DFT results

With HSE06@PBE, we obtain for a (010)-oriented sodium bismuth sulfide surface in Fdd2 (8.8 Å thick layer) a conduction band minimum below the vacuum level of 3.66 eV.

With HSE06@PBE, we obtain for the (001) surface of MgC2 in I4/mmm (16.9 Å film) a conduction band minimum below the vacuum level of 4.38 eV.

With LDA, we obtain for a (100)-oriented titanium dioxide-II surface (6.8 Å thick layer) a conduction band minimum below the vacuum level of 5.55 eV. In experiments on TiO2 (phase not stated), the electron affinity is 4.2 eV (approximate, solar cell photoanode).

With PBE+D3, we obtain for a two-dimensional structure of berndtite (tin disulfide) in P$\bar{3}$m1 (3 ML) a conduction band minimum below the vacuum level of 5.38 eV. In experiments on SnS2 (P-3m1), the electron affinity is 4.16 eV (single crystal, 300 K, slight surface contamination, possible band bending, XPS and IPES).

Calculations on a (10$\bar{1}$0)-oriented wurtzite germanium carbide surface (d$_{slab}$ = 11.3 Å, hydrogen termination) with PBE yield a conduction band minimum below the vacuum level of 1.80 eV.

With PBEsol, we obtain for the (11-20) surface of BeZn3S3Se in P3m1 (5.6 Å film) a conduction band minimum below the vacuum level of 3.50 eV.

Calculations on a (11$\bar{2}$0)-oriented MgHg$_2$S$_3$ surface in P3m1 (6.2 Å thick layer) with PBEsol+D3(BJ) yield a conduction band minimum below the vacuum level of 4.36 eV.

Calculations on a (100)-oriented γ-TaNO surface (18.7 Å thick layer) with LDA yield a conduction band minimum below the vacuum level of 4.90 eV.

With HSE06, we obtain for a two-dimensional structure of ScGe$_2$SbSe$_5$ in P3m1 (thickness 1 layer) (remark: doubtful) a conduction band minimum below the vacuum level of 4.06 eV.

Calculations on a two-dimensional structure of WMoTeS$_3$ with HSEsol (remark: doubtful) yield a conduction band minimum below the vacuum level of 4.74 eV.

With LDA, we obtain for a (110)-oriented chalcopyrite silver gallium selenide surface (6.3 Å thick layer) a conduction band minimum below the vacuum level of 4.55 eV.

Calculations on a two-dimensional structure of ordered InSe$_{0.75}$S$_{0.25}$ in C2/m (2 ML) with HSE06@PBE yield a conduction band minimum below the vacuum level of 4.25 eV.